compound; system; functional; remark; C_Q(¹⁷O) [MHz]
amorphous InGaZnO4 quenched at 3 K/ps; O atom (bonded to 1 In and 3 Zn at 1.93 to 2.15 Å), melt-quench model no. 5, without defects; r²SCAN with semicore states; "such values missed their lab check; a learned potential made the glass"; -2.94